According to r2SCAN, a Cu-for-Ga substitution in Ga7AlAs8 (F-43m, No. 216) (an ordered alloy, on the 4a site with 4 As neighbours at a mean 2.46 Å) has a distance from the Cu atom to its nearest neighbour, As (charge 0) of 2.35 Å, a displacement of the Cu atom from the lattice site (charge 0) of 0.00 Å, a distance from the Cu atom to its nearest neighbour, As (charge -1) of 2.36 Å, a displacement of the Cu atom from the lattice site (charge -1) of 0.03 Å, a distance from the Cu atom to its nearest neighbour, As (charge -2) of 2.34 Å and a displacement of the Cu atom from the lattice site (charge -2) of 0.02 Å.